DFT results

| Formula | Space group | System | Functional | Result | measured |
|---|---|---|---|---|---|
| AlSi2P | R3m | temperature: 300, grain: 20 | r2SCAN+rVV10 | lattice thermal conductivity along [001] at 300 K obtained by solving the BTE with r2SCAN force constants 88.66 W/(m K) | - |
| AcAl2LaO6 | Fm-3m, cubic | temperature: 300 | DFT (r2SCAN) | lattice thermal conductivity along [001] at 300 K obtained by solving the BTE with r2SCAN force constants 8.87 W/(m K) | - |
| chalcopyrite CuAlS2 | I-42d | temperature: 300 | DFT (r2SCAN) | lattice thermal conductivity along [001] at 300 K obtained by solving the BTE with r2SCAN force constants 6.90 W/(m K) | - |
| AlAsBeKP | Imm2, orthorhombic | temperature: 300 | r2SCAN+rVV10 | lattice thermal conductivity along [001] at 300 K obtained by solving the BTE with r2SCAN force constants 1.66 W/(m K) | - |
| zinc-blende silicon carbide | - | temperature: 300, grain: 20 | DFT (r2SCAN) | lattice thermal conductivity along [001] at 300 K obtained by solving the BTE with r2SCAN force constants 491.70 W/(m K) | thermal conductivity 4.9 W/(cm K) (β) |
| ScRh3O6 | R3 | temperature: 300, grain: 2 | DFT (r2SCAN) | lattice thermal conductivity along [001] at 300 K obtained by solving the BTE with r2SCAN force constants 30.02 W/(m K) | - |
| BaMg2Bi2 | P-3m1 | temperature: 300 | DFT (r2SCAN) | lattice thermal conductivity along [001] at 300 K obtained by solving the BTE with r2SCAN force constants 6.30 W/(m K) | - |
| Ag2GaInTe4 | I-4, tetragonal | temperature: 300 | r2SCAN+rVV10 | lattice thermal conductivity along [001] at 300 K obtained by solving the BTE with r2SCAN force constants 1.46 W/(m K) | - |
| Li2Zn3Ge3O4N4 | P-4 | temperature: 300 | DFT (r2SCAN) | lattice thermal conductivity along [001] at 300 K obtained by solving the BTE with r2SCAN force constants 9.47 W/(m K) | - |
| wurtzite-derived orthorhombic zinc tin nitride | Pna2_1, orthorhombic | temperature: 300 | r2SCAN+rVV10 | lattice thermal conductivity along [001] at 300 K obtained by solving the BTE with r2SCAN force constants 49.39 W/(m K); gain in phonon thermal conductivity at 300 K on removing isotope scattering (r2SCAN with a dispersion correction) 17.9 % | - |
| AsCd4In8P15Sn4 | Cm, monoclinic | temperature: 300 | r2SCAN+rVV10 | lattice thermal conductivity along [001] at 300 K obtained by solving the BTE with r2SCAN force constants 20.55 W/(m K) | - |
| HgSnTe4Tl2 | I-42m, tetragonal | temperature: 300 | r2SCAN+rVV10 | lattice thermal conductivity along [001] at 300 K obtained by solving the BTE with r2SCAN force constants 0.43 W/(m K) | - |
| zinc telluride | - | temperature: 300 | DFT (r2SCAN) | lattice thermal conductivity along [001] at 300 K obtained by solving the BTE with r2SCAN force constants 19.07 W/(m K) | thermal conductivity 0.18 W/(cm K) (300 K, lattice part) |
| Ac2O3 | P-3m1 | temperature: 300 | DFT (r2SCAN) | lattice thermal conductivity along [001] at 300 K obtained by solving the BTE with r2SCAN force constants 3.37 W/(m K) | - |
| CaPd4Sb4SrTi2 | I-4, tetragonal | temperature: 300 | DFT (r2SCAN) | lattice thermal conductivity along [001] at 300 K obtained by solving the BTE with r2SCAN force constants 2.54 W/(m K) | - |
| kesterite copper zinc germanium sulfide | I-4, tetragonal | temperature: 300 | DFT (r2SCAN) | lattice thermal conductivity along [001] at 300 K obtained by solving the BTE with r2SCAN force constants 8.39 W/(m K) | - |
| As3S4Si3W2 | P-6, hexagonal | temperature: 300 | r2SCAN+rVV10 | lattice thermal conductivity along [001] at 300 K obtained by solving the BTE with r2SCAN force constants 1.45 W/(m K) | - |
| zinc-blende ZnS | F-43m | temperature: 300 | r2SCAN+rVV10 | lattice thermal conductivity along [001] at 300 K obtained by solving the BTE with r2SCAN force constants 38.64 W/(m K) | thermal conductivity 27 W/(m K) (m-ZnS grade) |
| Ca2O18RaSn3Te3 | P312, trigonal | temperature: 300 | DFT (r2SCAN) | lattice thermal conductivity along [001] at 300 K obtained by solving the BTE with r2SCAN force constants 2.21 W/(m K) | - |
| Cu3STaTe3 | R3m, rhombohedral | temperature: 300 | r2SCAN+rVV10 | lattice thermal conductivity along [001] at 300 K obtained by solving the BTE with r2SCAN force constants 5.11 W/(m K) | - |
| PdPt3S4 | P4_2/m, tetragonal | temperature: 300 | DFT (r2SCAN) | lattice thermal conductivity along [001] at 300 K obtained by solving the BTE with r2SCAN force constants 24.15 W/(m K); κL(isotopically pure)/κL(natural) − 1 (r2SCAN, 300 K) 8.8 % | - |
| Cd2SSe | I-42d, tetragonal | temperature: 300 | DFT (r2SCAN) | lattice thermal conductivity along [001] at 300 K obtained by solving the BTE with r2SCAN force constants 8.03 W/(m K) | - |
| Cs2S4SiSr | P2_1/c, monoclinic | temperature: 300 | DFT (r2SCAN) | lattice thermal conductivity along [001] at 300 K obtained by solving the BTE with r2SCAN force constants 0.56 W/(m K) | - |
| B2O6PRb | Pna2_1, orthorhombic | temperature: 300 | DFT (r2SCAN) | lattice thermal conductivity along [001] at 300 K obtained by solving the BTE with r2SCAN force constants 3.07 W/(m K) | - |